[GGA-PBEsol] rhombohedral intermetallic Nb₃W₃PtAl (space group R3): energy of formation = -0.2 eV per atom
[r²SCAN] YV2Al4 (space group I4/mmm): energy of formation = -0.4 eV per atom
[r2SCAN+SOC] monoclinic Y₆Sb₅Se (space group C2/m) (remark: doubtful: it includes the strain energy of another functional's geometry): energy of formation = -1.5 eV per atom
[r²SCAN] hexagonal ZnWN₂ (zinc tungsten nitride) (space group P6₃/mmc): energy of formation = -0.4 eV per atom
[GGA-PBEsol] orthorhombic intermetallic MgScGa (space group Pnma): energy of formation = -0.4 eV per atom
[HSE06+D3(BJ)] rhombohedral SnTe₂ (tin telluride) (space group R3̄m), sheet, 1L (remark: doubtful: it includes the strain energy of another functional's geometry): energy of formation = 0.0 eV per atom
[LDA] YNp3Sb4 (space group Pm-3m) (remark: doubtful: it includes the strain energy of another functional's geometry): energy of formation = -0.1 eV per atom
[GGA-PBEsol] tetragonal intermetallic TiTa (space group P4/nmm): energy of formation = 0.1 eV per atom